Simulation summary

According to r2SCAN+rVV10, the ligand transfer F* + Al(CH3)3 → CH3* + AlF(CH3)2, which hands CH3 to a top Zr atom (originally bonded to 6 F) on beta-ZrF4 (-111) (1.80 nm² cell) has a zero-point correction to the activation barrier from the adsorbed state of 0.00 eV, a change in zero-point energy from the separated reactants to the transition state of 0.05 eV, a zero-point energy correction to the pre-reaction adsorption energy of 0.11 eV and a ΔE_ZPE for the reaction, from isolated reactants to isolated products of -0.02 eV.
According to HSE06, a F–Zn defect pair (F_O–Zn_Al) in sapphire (Al2O3) (charge +1, spin 1/2, about C1 symmetry, nucleus: F with 2 Al at 1.89 to 1.96 Å, part of the defect, 2.72 Å from the atom with the most spin) has a ∫(ρ↑ − ρ↓) dV over the atom's Voronoi cell of -0.002 electrons and a spin-up minus spin-down p occupation in the atom's PAW sphere of -0.001 electrons.
At the rev-vdW-DF2 level, the reaction SiH3N(CH3)2* → N(CH3)2* + SiH3* on Si-terminated NbSi2(10-12) precovered with 13.7 Si per nm² (1.53 nm² cell) (remark: this method missed its lab check on clean surfaces' barriers; the surface itself rearranges; the layer has a lower arrangement that the search missed) shows a reaction barrier measured from the adsorbed reactant of 0.55 eV.
According to RPBE-D3//r2SCAN+rVV10, SiH2Cl2 adsorbed on a free monolayer of MoSe2 (coverage 0.66 per nm², intact) (remark: not checked against measurements) has an E_slab+ads − E_slab − E_ads,free of -0.38 eV.
According to optB88-vdW on rev-vdW-DF2 geometries, an ordered monolayer of the phosphonic acid C6H7O3P (R-PO(OH)2 → RPO3H* + ½ H2, R = phenyl) on bare Al(111) substrate (4.15 molecules per nm², 2 per cell) (remark: not checked against measurements; noisy by about 0.05 eV) has a substrate workfunction (WF) before SAM deposition of 4.21 eV.
At the r2SCAN level, an ordered alloy with tellurium at a site fraction x = 1/8 on the phosphorus sublattice of InP [F-43m] (neutral In8P7Te cell of symmetry F-43m, in tension along [111], other stresses relaxed) shows a Cauchy stress at 1% tensile strain of 0.59 GPa, a Cauchy stress at 2.5% tensile strain of 1.62 GPa, a Cauchy stress at 5% tensile strain of 3.49 GPa, a Cauchy stress at 7.5% tensile strain of 5.40 GPa, a Cauchy stress at 10% tensile strain of 7.14 GPa and a Cauchy stress at 12.5% tensile strain of 8.58 GPa.
At the transition-state theory on HSE06-D3(BJ)//r2SCAN+rVV10 level, the etch step (*Ge)2(*GeH)GeCl + HCl(g) → (*Ge)(*GeH)GeCl2 + *GeH (HCl breaking the Ge-Ge back bond) on germanium (100) surface in the 2×1 reconstruction with one hydrogen atom at each end of every dimer (1.28 nm² cell) (remark: r2SCAN+rVV10 missed its lab check on barriers) shows a log10 of the elementary-step rate per free surface site in s⁻¹ from the gas at p = 1 Torr and T = 25 °C of -18.9, a log10 of the elementary-step rate per free surface site in s⁻¹ from the gas at p = 1 Torr and T = 250 °C of -9.5, a log10 of the elementary-step rate per free surface site in s⁻¹ from the gas at p = 1 Torr and T = 600 °C of -4.4, a log10 of the rate constant in s⁻¹ for passage from the adsorbed state through the TS at 25 °C of -14.4, a log10 of the rate constant in s⁻¹ for passage from the adsorbed state through the TS at 250 °C of -3.0 and a log10 of the rate constant in s⁻¹ for passage from the adsorbed state through the TS at 600 °C of 3.1.
At the HSE06 level, an As interstitial (As_i) in MgZn7Se8 [F-43m] (an ordered alloy) shows a minimum As–Zn interatomic distance in charge state +1 of 2.33 Å, a minimum As–Se interatomic distance in charge state 0 of 2.31 Å and a minimum As–Se interatomic distance in charge state -1 of 2.35 Å.
At the HSE06 on r2SCAN geometries level, an O atom (bonded to 4 In; 3.35 Å from the defect) at interstitial H (charge +1; as a hydroxyl; nearest metals Ga at 2.5 Å, In at 2.5 Å, In at 2.6 Å, In at 2.6 Å and In at 3.1 Å) in amorphous indium-gallium oxide (3:1 In:Ga) (remark: such values missed their lab check; a learned potential made the glass) shows a ¹⁷O quadrupole coupling C_Q (eQV_zz/h) of 3.52 MHz.
According to optB88-vdW//rev-vdW-DF2, the reaction CH3CH2OH* → CH2CH2OH* + H* on Ru(0001) precovered with 5.9 Cl per nm² (1.02 nm² cell) (remark: the same calculation in rev-vdW-DF2 missed its lab check on clean surfaces' barriers; the barrier may be too high, as the path starts above the reactants' lowest state) has a reaction barrier measured from the adsorbed reactant of 0.92 eV, a transition-state energy relative to the separately adsorbed products of 0.61 eV and a transition-state destabilization relative to the clean surface, both energies referenced to the gas (positive = less stable) of -0.03 eV.
According to r2SCAN, a Ge–Mg defect pair (Ge_Si–Mg_Si) in 4H-SiC (on the hexagonal site of Si and the quasi-cubic site of Si, net spin 3 μB at charge +1 and 2 μB at charge 0) (remark: the pair isn't bound at some charges; this method missed its lab check) has a transition level ε(+1/0) measured from the VBM of 0.05 eV and a transition level ε(+1/0) measured down from the CBM of 2.56 eV.
At the rev-vdW-DF2 level, the reaction MoCp2Cl2* → Mo(cyclo[CCHCHCHCH])CpCl2* + H* on Mo(110) precovered with 14.3 Zn per nm² (1.75 nm² cell) (remark: the barrier may be too high, as the path starts above the reactants' lowest state) shows a transition-state C–H bond length for the bond being broken of 1.50 Å, an imaginary frequency of the transition state (magnitude, rigid slab) of 723 cm^-1, a net atomic Bader charges summed over the adsorbate in the transition state of -0.81 e and a ZPE(TS) − ZPE(reactant state) of -0.21 eV.
At the HSE06 level, Tc on Sn's site in rutile SnO2 [P42/mnm] (charge 0, spin 3/2, about D2h symmetry, nucleus: Sn with 6 O at 2.06 to 2.07 Å, 3.71 Å from the atom with the most spin, mean of 4 alike, the higher in isotropic coupling's size of 2 such) shows a ∫(ρ↑ − ρ↓) dV over the atom's Voronoi cell of 0.003 electrons, a PAW-sphere s spin population of the atom of 0.002 electrons, a spin-up minus spin-down p occupation in the atom's PAW sphere of 0.001 electrons and an atomic d spin population ρd (PAW sphere) of 0.001 electrons.
At the r2SCAN on HSE06 geometries level, a La–N defect pair (La_Zr–N_O) in monoclinic ZrO2 (charge -1, spin 1/2, on the O site with 4 Zr at a mean 2.21 Å, about C1 symmetry, nucleus: O with 2 Zr at 1.98 to 2.07 Å and 1 La at 2.24 Å, 4.49 Å from the atom with the most spin) (remark: this charge is never the stable one) shows an e²qQ/h for ¹⁷O of 1.32 MHz and a ∫(ρ↑ − ρ↓) dV over the atom's Voronoi cell of 0.021 electrons.
At the PBE0-D3(BJ)//ωB97X-D3(BJ) level, gaseous Ir(OH)3F3 (remark: strong spin-orbit coupling is left out) shows a ΔE(doublet − quartet) of 38.6 kJ/mol.
According to HSE06 on r2SCAN geometries, α-Ga2O3 (R-3c) doped with H on 2.08% of the O sites (1.3×10²¹ cm⁻³) (periodic array of neutral dopants, at the undoped r2SCAN lattice, no spin-orbit coupling) (remark: not checked against measurements) has an rms electron–impurity matrix element times supercell volume at momentum transfer 0.70 Å⁻¹, 1.31 eV from the band edge of 160 eV Å³.
According to LAK on r2SCAN geometries, an O atom (bonded to 2 In and 1 Ga at 1.87 to 2.16 Å) in amorphous In-Ga-Zn-O (In:Ga:Zn = 1:4:1) (defect-free, quenched sample 6) (remark: such values missed their lab check; a learned potential made the glass) has a ¹⁷O quadrupole coupling C_Q (eQV_zz/h) of 5.01 MHz.
At the G0W0@ωB97X-D3(BJ)//ωB97X-D3(BJ) level, gaseous Si(OMe)3(OCH2CF3) (name: trimethoxy(2,2,2-trifluoroethoxy)silane) shows an ionisation energy of occupied level 7, counted from the highest, degenerate levels grouped of 12.7 eV, an ionisation energy of occupied level 8, counted from the highest, degenerate levels grouped of 14.6 eV, an ionisation energy of occupied level 9, counted from the highest, degenerate levels grouped of 15.1 eV, an ionisation energy of occupied level 10, counted from the highest, degenerate levels grouped of 15.3 eV, an ionisation energy of occupied level 11, counted from the highest, degenerate levels grouped of 15.4 eV and an ionisation energy of occupied level 12, counted from the highest, degenerate levels grouped of 15.7 eV.
According to DD-PBE0 on HSE06 geometries, a Nb–N defect pair (Nb_Hf–N_i) in monoclinic HfO2 (charge +1, spin 1/2, about C1 symmetry, nucleus: O with 1 N at 1.33 Å, 1 Nb at 2.03 Å and 2 Hf at 2.52 to 2.75 Å, part of the defect, 1.33 Å from the atom with the most spin) (remark: this charge is never the stable one) has an isotropic hyperfine parameter a for ¹⁷O of -29.6 MHz, a ¹⁷O dipolar hyperfine coupling T (A∥ = a_iso + 2T) of -61.5 MHz, an e²qQ/h for ¹⁷O of -8.27 MHz and a ∫(ρ↑ − ρ↓) dV over the atom's Voronoi cell of 0.337 electrons.
According to HISS, substitutional La on the Hf site (La_Hf) in HfZrO4 [Pc] (net spin 3 μB at charge +2 and 2 μB at charge +1) (remark: the same atoms are lower as another defect; the spin is unsure; the host also self-traps holes; such barriers missed their lab check, and real ones can be far lower) has a classical hole-capture energy barrier from the crossing of the configuration-coordinate curves, initial charge +1 of 0.03 eV and a nonradiative hole capture barrier in the Marcus approximation, charge state +1 before capture of 0.03 eV.
According to PBEsol ΔSCF on r2SCAN+rVV10 geometries, an O atom (bonded to O, and to Si of the surface; O-O 1.51 Å, O-surface Si 1.76 Å) of intact adsorbed O2 on chlorine-passivated Si0.5Ge0.5(100)-2×1 surface (one Cl on each dimer atom) (coverage 0.82 per nm²) (remark: not checked against measurements; one random arrangement of the alloy; at best metastable, as a reacted form is lower; a bond of the surface opens; less sure, as electrons probably drifted into a level that the hole pulls down) has a XPS chemical shift of O 1s vs. O bonded to 2 H in H2O(g) of -3.00 eV.
At the HSE06 on r2SCAN geometries level, an In atom (bonded to 5 O; to 6 O without the defect; 2.23 Å from the defect) at an O vacancy (charge +2; the missing O was bonded to 2 In and 2 Zn; nearest metals Zn at 1.7 Å, In at 2.2 Å, In at 2.3 Å, Zn at 2.9 Å and Zn at 3.2 Å) in amorphous indium-zinc oxide (1:2 In:Zn) (remark: such values missed their lab check, which had only other elements; a learned potential made the glass) shows a ¹¹⁵In C_Q of 231 MHz.
According to r2SCAN+rVV10, an isolated W adatom on Cu(111) with 25% Ni in the top layer (remark: the added element's arrangement is assumed) has a closest Ni separation at the energetically most favourable adsorption site of 2.19 Å, an adsorption height at the most stable site, measured from the clean surface's topmost atom of 1.74 Å, a Bader charge at the most stable site of 0.34 e and an abs(μ_spin) on the adatom (Hirshfeld, lowest site) of 2.72 μB.
At the HSE06 level, substitutional vanadium on the Ti site in rutile TiO2 (net spin 0 μB at charge +1 and 1 μB at charge 0) (remark: depends on the cell's size; from an extrapolated curve; such barriers missed their lab check, and real ones can be far lower) shows a classical barrier for electron capture at charge state +1 (configuration-coordinate diagram) of 0.03 eV.